HfAu4Ag in C2/m; vdW-DF-cx; density of states within about 0.2 eV of the Fermi level: 0.427 states/eV per atom
In2Ga2Al3P7 in R3m; WC; volume: 21.9 Å³ per atom